compound; symmetry; case; method; remark; Debye temperature from elastic constants [K]
PdCuTe2Se2; P2; 2 + 2 superlattice; DFT-PBEsol; -; 221.1
FeRuAl2; P4/mmm; -; SevenNet-l3i5 (machine-learned potential); -; 475.4
Ir5Ta; Cmmm; -; SevenNet-0 (machine-learned potential); -; 231.5
InPdV2Nb2; Cmmm; 1 + 1 superlattice; PET-OMAD-S (machine-learned potential); -; 296.4
Ga3In3P4As2; C222; 1 + 1 superlattice; MACE-MPA-0 (machine-learned potential); -; 296.0
BiMg2Ba2SbH2; P4mm; 1 + 1 superlattice; PET-OMat-S (machine-learned potential); -; 214.3
TaNbB3; Amm2; 1 + 1 superlattice; PET-OMat-S (machine-learned potential); -; 684.3
BiPd2Rh2La2SbAs2; P4mm; 1 + 1 superlattice; MACE-MPA-0 (machine-learned potential); -; 219.3
Er2B3C2; Cmmm; -; SevenNet-0 (machine-learned potential); -; 392.7
PtCoHf2; P2_1/m; -; MACE-MPA-0 (machine-learned potential); -; 231.0
Cu2Ni2Sr2SiGe; P3m1; 1 + 1 superlattice; PET-OMat-S (machine-learned potential); -; 288.4
IrRhGe2; Pmc21; 1 + 1 superlattice; PET-MAD-S 1.6 (machine-learned potential); -; 327.4
Mo6MgCd; Pm-3; 1 + 1 superlattice; PET-OMat-S (machine-learned potential); -; 234.0
YCd5; Cmmm; -; PET-OMat-S (machine-learned potential); -; 160.1
Ga2ZnCo4Fe; P4/mmm; -; DFT-r2SCAN; doubtful; 444.2
Ta2Ti2C3; C2/m; -; PET-OMAD-S (machine-learned potential); -; 535.5
NiCuAg2; Cmmm; 1 + 1 superlattice; PET-OMat-S (machine-learned potential); -; 268.9
Zn2C3; C2/m; -; PET-OMat-S (machine-learned potential); doubtful; 417.0
MgIrRuCoC; Pmm2; 2 + 2 superlattice; DFT-PBEsol; -; 520.6
TiTaSi4; F222; 1 + 1 superlattice; DFT-PBEsol; -; 600.4
TaPd3; Pmmn; -; MACE-MPA-0 (machine-learned potential); -; 317.2
Ti2CrWMn2; P4mm; 1 + 1 superlattice; DFT-HSE06; -; 518.5
HfZrGe4; Amm2; 1 + 1 superlattice; PET-MAD-S 1.6 (machine-learned potential); -; 354.2
PtPdTe2; P-3m1; 1 + 1 superlattice; SevenNet-l3i5 (machine-learned potential); -; 126.8